DFT results

At the r2SCAN level, MnFeP₂ in Pmn2₁, orthorhombic shows a μ_0M of 0.25 T and a spin polarization at the Fermi level of -88 %.

According to r2SCAN, V₂CrCo₃Ga₂ in Pn-3m, cubic has a μ_0M of 0.12 T and a spin polarization at the Fermi level of 90 %.